Calculated properties

With r2SCAN, we obtain for tetragonal InPd$_4$Ca$_2$Sb$_3$ [P$\bar{4}$m2] a lattice parameter a of 4.480 Å and a c of 11.09 Å. With r2SCAN, we obtain for monoclinic Ba$_4$TeI$_4$ [C2/m] a lattice parameter a of 16.11 Å, a unit-cell edge length b of 4.961 Å, a c of 12.16 Å, a ρ of 4.667 g/cm3, an average nearest-neighbor distance of 3.444 Å and a conventional-cell β of 119.9 degrees. With HSE06, we obtain for a substitutional Se impurity at the N site in trigonal Cd$_2$RuC$_6$N$_6$ [P$\bar{3}$1m] (1 in every 18 substituted) a lattice parameter a of 6.527 Å, a c of 6.584 Å, an average distance from the impurity site to its closest neighbour of 1.718 Å and a volume change per atom of 3.635 %. With PBEsol, we obtain for a substitutional Nb impurity at the Ta site (next to 8 Ta) in monoclinic MoTa$_7$ [C2/m] (1 in every 28 substituted) a lattice parameter a of 6.519 Å, a unit-cell edge length b of 13.13 Å, a c of 3.241 Å, a doped-site bond distance d$_{avg}$, averaged over the 8 nearest neighbours of 2.823 Å and a volume change per atom of -0.045 %. Calculations on Hf substituting for Y (8-fold site) in Y10Ga3As3 [P-62m] (10% Hf) with r2SCAN yield a lattice parameter a of 8.445 Å, a c of 6.319 Å, a doped-site bond distance d$_{avg}$, averaged over the 8 nearest neighbours of 3.014 Å and a volume change per atom of -3.099 %. Calculations on tetragonal CuRuNb [I4mm] with r2SCAN yield a lattice parameter a of 3.246 Å, a c of 8.278 Å, a ρ of 9.806 g/cm3, an average nearest-neighbor distance of 2.667 Å and a minimum distance between any two atoms of 2.657 Å. Calculations on a substitutional Cd impurity at the Sn site in hexagonal Sn$_3$Y$_2$La$_3$ [P6$_3$/mcm] (1 in every 12 substituted) with r2SCAN yield a lattice parameter a of 9.304 Å, a c of 6.828 Å, a doped-site bond distance d$_{avg}$, averaged over the 11 nearest neighbours of 3.482 Å and a volume change per atom of -0.055 %. Calculations on cubic InRuBa$_2$O$_6$ [Fm$\bar{3}$m] with r2SCAN (remark: not the ground state) yield a lattice parameter a of 8.216 Å. Calculations on Ti2IrRhCo2Al2 [P-4m2] with r2SCAN yield a lattice parameter a of 4.227 Å and a c of 5.989 Å. Calculations on tetragonal NbTa$_2$TiC$_4$ [P4mm] with r2SCAN yield a lattice parameter a of 3.140 Å, a c of 8.875 Å, a ρ of 10.45 g/cm3, an average nearest-neighbor distance of 2.181 Å and a minimum distance between any two atoms of 2.134 Å. Calculations on a substitutional Te impurity at the Cd site in rock-salt CdSe (1 in every 16 substituted) with PBEsol yield a lattice parameter a of 5.661 Å, a doped-site bond distance d$_{avg}$, averaged over the 6 nearest neighbours of 2.830 Å and a volume change per atom of 1.091 %. With rev-vdW-DF2, we obtain for monoclinic MoHfS$_2$Te$_2$ [Cm] a lattice parameter a of 6.033 Å, a unit-cell edge length b of 3.497 Å, a c of 13.24 Å, a ρ of 7.056 g/cm3, an average nearest-neighbor distance of 2.594 Å and an average nearest-neighbor distance around Mo (CN = 6) of 2.607 Å. Calculations on a substitutional Bi impurity at the As site in orthorhombic CaSr$_2$NAs [Imma] (1 in every 8 substituted) with HSE06 yield a lattice parameter a of 7.194 Å, a unit-cell edge length b of 9.499 Å, a c of 7.272 Å, a doped-site bond distance d$_{avg}$, averaged over the 11 nearest neighbours of 3.538 Å and a volume change per atom of 1.172 %. Calculations on a substitutional As impurity at the Te site (site 6 of 6) in trigonal Zn$_2$HgCd$_3$Te$_6$ [P3m1] (4.17% As doping) with r2SCAN yield a lattice parameter a of 4.500 Å, a c of 22.32 Å, a doped-site bond distance d$_{avg}$, averaged over the 4 nearest neighbours of 2.580 Å and a volume change per atom of -1.168 %. Calculations on Ge substituting for C in Ni6In2C [P4/mmm] (1 in 4) with r2SCAN yield a lattice parameter a of 3.840 Å, a c of 7.535 Å, a doped-site bond distance d$_{avg}$, averaged over the 6 nearest neighbours of 2.343 Å and a volume change per atom of 3.597 %. Calculations on a substitutional Nb impurity at the Si site in orthorhombic Si$_2$N$_2$O [Cmc2$_1$] (1 in every 16 substituted) with HSE06 yield a lattice parameter a of 9.013 Å, a unit-cell edge length b of 5.530 Å, a c of 4.893 Å, a doped-site bond distance d$_{avg}$, averaged over the 4 nearest neighbours of 1.953 Å and a volume change per atom of 2.557 %. With HSE06, we obtain for tetragonal NaCsPo [P4/nmm] a lattice parameter a of 5.454 Å, a c of 8.795 Å, a ρ of 4.632 g/cm3, an average nearest-neighbor distance of 3.510 Å and a minimum distance between any two atoms of 3.256 Å. With r2SCAN, we obtain for Si substituting for Sn in antiperovskite Ca3SnO [Pm-3m] (1 in 8) a lattice parameter a of 4.804 Å, a doped-site bond distance d$_{avg}$, averaged over the 12 nearest neighbours of 3.363 Å and a volume change per atom of -0.921 %. Calculations on triclinic CaAsP$_2$ [P$\bar{1}$] with r2SCAN yield a lattice parameter a of 5.667 Å, a unit-cell edge length b of 5.748 Å and a c of 5.797 Å. With r2SCAN, we obtain for a substitutional P impurity at the Te site in tetragonal Hg$_2$STe [P$\bar{4}$m2] (1 in every 8 substituted) a lattice parameter a of 4.408 Å, a c of 6.167 Å, a doped-site bond distance d$_{avg}$, averaged over the 4 nearest neighbours of 2.459 Å and a volume change per atom of -2.386 %. Calculations on Cu3Au-type Pd$_3$Mn with r2SCAN yield a lattice parameter a of 3.903 Å. Calculations on C substituting for Co (site 2 of 5) in FeCo9 [P-6m2] (11.1% C) with PBEsol yield a lattice parameter a of 2.497 Å, a c of 18.42 Å, a doped-site bond distance d$_{avg}$, averaged over the 12 nearest neighbours of 2.199 Å and a volume change per atom of -4.597 %. Calculations on tetragonal Pt$_3$Rh [P4/mmm] (biaxially strained by +2.4% in the (001) plane) with PBEsol yield a lattice parameter a of 3.977 Å and a c of 3.767 Å. With r2SCAN, we obtain for a substitutional Ga impurity at the Si site in tetragonal CuRh$_2$Si [P4/mmm] (1 in every 8 substituted) a lattice parameter a of 2.889 Å, a c of 6.067 Å, a doped-site bond distance d$_{avg}$, averaged over the 8 nearest neighbours of 2.519 Å and a volume change per atom of 0.452 %.